DFT results

clean Ru(0001), (1,3-cyclohexadiene)(p-cymene)ruthenium adsorbed on a full inhibitor layer of acetylacetone (enol) (bound by Hacac → C5H7O2* + ½ H2; 2.5 per nm²), less one molecule per cell,, 1.57 nm² cell by optB88-vdW//r²SCAN+rVV10 (remark: not checked against measurements) → molecular adsorption energy, E(surface + molecule) − E(surface) − E(molecule) -1.19 eV
Ti self-diffusion along the (10-11)[1-210] symmetric tilt grain boundary in hcp Ti by RPBE (remark: the same calculation in r2SCAN missed its lab check) → energy of formation of a Ti self-interstitial 1.94 eV
surface reaction SiCl* + H* → HCl* + Si* on the Ni(111) surface by optB88-vdW//rev-vdW-DF2 (remark: not checked against measurements) → reaction energy at infinite separation of the adsorbed species 1.66 eV
P + Mo system (two neutral atoms in free space), lowest electronic state found, relative to the separate atoms by scalar-relativistic PBE0 (remark: not checked against measurements) → interatomic potential at 0.5 Å 1186.2 eV, interatomic potential at 0.6 Å 677.0 eV, interatomic potential at 0.7 Å 417.5 eV, interatomic potential at 0.8 Å 266.5 eV, interatomic potential at 0.9 Å 170.3 eV, interatomic potential at 1 Å 107.5 eV
3C-SiC (F-43m), W on C's site, charge +4, W relaxed off the site, like an interstitial beside a vacancy, no free-carrier scattering by r²SCAN + T-matrix and Boltzmann transport (remark: this method missed its lab check on dopants that give free carriers; the defect's scattering is probably a little low; may not be converged in the phonon mesh) → concentration of defects at which the phonon thermal conductivity at room temperature falls by 10% 9.1e+17 cm⁻³, concentration of defects at which the phonon thermal conductivity at room temperature falls by 50% 1.5e+19 cm⁻³
Si–Si bond cleavage by water in the Si cluster model Si(OH)3-SiH2OH in the aqueous phase, 3 further explicit waters, in pure water, associative path by ωB97M-V/SMD//B3LYP-D4 (remark: this method missed its lab check) → largest free energy barrier at 25 °C measured from the reactants or any preceding minimum 106.6 kJ/mol, common logarithm of the transition-state theory (TST) rate per bond per second in pure water at 25 °C -5.9
amorphous multicomponent oxide with In, Ga and Zn cations in a mole ratio of 5:1:3, O atom (of a hydroxyl; neighbours In at 2.18 Å (which has 6 O), In at 2.19 Å (6 O), In at 2.27 Å (5 O); H at 0.984 Å; 0.98 Å from the defect) at interstitial H (charge +1; as a hydroxyl; nearest metals In at 2.3 Å, In at 2.5 Å, In at 2.6 Å, Ga at 2.6 Å and In at 3.2 Å) by LAK with a full core hole on r²SCAN geometries (remark: such values missed their lab check; a learned potential made the glass) → O K-edge XAS onset shift vs. the same atom in the defect-free structure 2.35 eV, centre-of-gravity shift of the O K-edge absorption spectrum with respect to the same atom in the defect-free cell 0.97 eV
regular Al-O bond near the interface of Al2O3 on GaN(0001), 1.6 Å into the amorphous Al2O3 from interface 1, the Ga face, (0001), of GaN against Al2O3, total charge 0, reaction: among the atoms of Al-O + HF, a step that breaks O-Al, Al-O and O-Al and forms Ga-O, O-Al, O-Al, O-Al, Al-O and Al-F by DFT-r2SCAN (remark: one path at one site in one model; not checked against measurements) → E_IS relative to neutral site + HF(g) 0.25 eV, final-state energy relative to the isolated neutral site and gas-phase HF 0.03 eV
anatase TiO2 (I41/amd), Fe on Ti's site, charge +2, spin 2, about Cs symmetry, nucleus: O with 1 Fe at 1.78 Å and 2 Ti at 2.03 to 2.06 Å, 1.78 Å from the atom with the most spin by DFT-HSE06 (remark: a lower, rearranged state exists) → smallest-magnitude principal value of the ¹⁷O hyperfine tensor -7.00 MHz, intermediate-magnitude principal value of the ¹⁷O hyperfine tensor -10.3 MHz, ¹⁷O principal hyperfine coupling constant (largest in magnitude) 10.8 MHz, core correction A_1c to the ¹⁷O Fermi-contact hyperfine coupling 0.91 MHz
gaseous Ru(Me-amd)2, name: bis(N,N'-dimethylacetamidinato)ruthenium by ωB97X-D3(BJ) → r(Ru-N) (center to ligand) 2.062 Å, smallest nitrogen–ruthenium–nitrogen angle 64 °, largest ∠N–Ru–N 180 °
H + Re system (two neutral atoms in free space), lowest electronic state found, spin-unrestricted by scalar-relativistic r²SCAN → twice the total spin projection (2S_z) at 0.07 Å 4, twice the total spin projection (2S_z) at 0.1 Å 4, twice the total spin projection (2S_z) at 0.125 Å 4, twice the total spin projection (2S_z) at 0.15 Å 4, twice the total spin projection (2S_z) at 0.2 Å 4, twice the total spin projection (2S_z) at 0.25 Å 4
the gas-phase dissociative electron attachment e⁻ + MoCpCl2 → MoCpCl⁻ + Cl by PBE0-D3(BJ)//ωB97X-D3(BJ) (remark: not checked against measurements) → 0 K thermochemical threshold energy 3.17 eV
reaction IrF5(g) + e⁻ → IrF4(g) + F⁻(g) by CCSD(T)//ωB97X-D3(BJ) (remark: not checked against measurements; includes a large, rough spin-orbit shift) → 0 K thermochemical threshold energy -1.49 eV
TiN (100), bare, reaction GaMe3 → C3H8Ga* + H* (by C-H scission, on the surface's metal atoms; GaMe3 = trimethylgallium), 1.16 nm² cell, gas at 10 Pa by transition-state theory on r²SCAN+rVV10 (remark: this method missed its lab check on sticking probabilities) → activation energy for reaction out of the adsorbed state from the Arrhenius equation at 250 °C 1.70 eV, log10 A (s⁻¹), reaction from the adsorbed state, 250 °C 12.8, log10 of the rate constant from the adsorbed state in s⁻¹ at 250 °C -3.6, log10(k_rev/s⁻¹) at 250 °C 5.0, log10 of the reaction probability at 250 °C -8.3
amorphous multicomponent oxide with In, Ga and Zn cations in a mole ratio of 1:1:2, In atom (bonded to 4 O; 3.81 Å from the defect) at an O vacancy (charge 0; the missing O was bonded to 2 Ga and 1 Zn; nearest metals Ga at 1.6 Å, Ga at 1.6 Å, Zn at 2.4 Å, Zn at 3.2 Å and Zn at 3.6 Å) by HSE06 on r²SCAN geometries (remark: such values missed their lab check, which had only other elements; a learned potential made the glass) → ¹¹⁵In NMR quadrupolar coupling parameter C_Q -196 MHz
amorphous Si3N4 with 4.3 NH2 and 4.3 NH per nm², reaction N-H* + HfCp2Me2 → N-Hf(C5H5)2Me* + CH4 (HfCp2Me2 = bis(cyclopentadienyl)dimethylhafnium) at a full inhibitor layer of acetic acid (bound by AcOH + NH2* → C2H3O2* + NH3; 4.3 per nm²), less one molecule per cell,, 1.16 nm² cell, gas at 10 Pa by transition-state theory on ωB97M-V//r²SCAN+rVV10 (remark: not checked against measurements; its edge-sharing tetrahedra may be unusually reactive; one patch of a glass that a learned potential made; the slab has a lower form; with estimated vibrations) → log10 of the net rate per site in s⁻¹ at 150 °C, for this reaction in the absence of competing ones -10.7, log10 of the net rate per site in s⁻¹ at 250 °C, for this reaction in the absence of competing ones -9.3, log10 of the net rate per site in s⁻¹ at 350 °C, for this reaction in the absence of competing ones -8.3
antipolar Pbca HfO2 (100) slab in vacuum (6 cation layers), indexed on a 10.0 × 5.2 × 5.0 Å cell, with 2 × (O replaced by NH) on each face per 26 Å² cell by r²SCAN+rVV10 (remark: not checked against measurements) → cation interlayer relaxation Δd_1,2 vs. bulk (counted from the surface inward, top and bottom averaged) -5.7 %, cation interlayer relaxation Δd_2,3 vs. bulk (counted from the surface inward, top and bottom averaged) -0.3 %, cation interlayer relaxation Δd_3,4 vs. bulk (counted from the surface inward, top and bottom averaged) -0.2 %
freestanding (011)-oriented Hf0.5Zr0.5O2 thin film 8 cation layers thick, cut from the ferroelectric orthorhombic Pca2_1 phase, polar axis c, Hf and Zr in alternate planes, with 1 × (F⁻ added on the positive face and H⁺ added on the negative face) per 37 Å² cell by HSE06 on r²SCAN+rVV10 geometries (remark: not checked against measurements) → surface energy per unit area (mean of both faces, relative to the crystal and free HF at 0 K) 0.95 J m⁻², relative energy (references: bulk monoclinic P21/c and free HF, 0 K) 344.7 meV per cation, total energy of the corresponding bulk phase relative to the bulk m-phase (P21/c) 66.5 meV per cation
reaction MoI4(g) + 3 SiH4(g) → MoSi2(s) + SiI4(g) + 6 H2(g) by optB88-vdW//rev-vdW-DF2 (remark: this method missed its lab check, putting depositions too far uphill) → reaction energy (electronic) -2.84 eV, ΔG at 200 °C with each gas at 1 bar -4.21 eV, ΔG at 300 °C with each gas at 1 bar -4.46 eV, ΔG at 400 °C with each gas at 1 bar -4.72 eV
the gas-phase dissociation Co(SiCl3)(CO) → Co(CO) + SiCl3 by PBE0-D3(BJ)//ωB97X-D3(BJ) (remark: not checked against measurements) → BDE at 0 K 3.01 eV
HfSiO4 (I41/amd), vacancy of Hf next to interstitial H, charge 0, spin 1/2, about C1 symmetry by r²SCAN on HSE06 geometries (remark: this charge is never the stable one) → total hydrogen spin population 0.00 electrons, total hafnium spin population -0.01 electrons, total oxygen spin population 1.02 electrons, total silicon spin population -0.01 electrons
MgO (Fm-3m), vanadium substituting for Mg, neutral, 3 unpaired electrons, 1e20 defects/cm³ by r²SCAN + T-matrix and Boltzmann transport (remark: this method missed its lab check; leaves out scattering by the defect's spin or reorientation) → κ_lat(200 K) 76.2 W m-1 K-1, κ_lat(400 K) 35.6 W m-1 K-1, κ_lat(600 K) 22.6 W m-1 K-1
gaseous W2Br8S2 in the saturated vapor over solid W2Br8S2, molecular crystal, space group P21/c, 2 formula units per primitive cell by PBE0-D4//rev-vdW-DF2 (remark: the same calculation in rev-vdW-DF2 missed its lab check on differences between like compounds; melting and decomposition are ignored; the crystal's vibrations may need more k-points) → gas-phase mole fraction at the 1 Torr saturation temperature 1.1e-07
A-La2O3, Zn_{La} defect, net spin 0 μB at charge -1 and 1 μB at charge -2 by DFT-r2SCAN (remark: one charge is never the lowest (negative U); from an extrapolated curve; such values missed their lab check) → energy released on relaxing charge state -2 from the equilibrium geometry of charge state -1 to its own 1.04 eV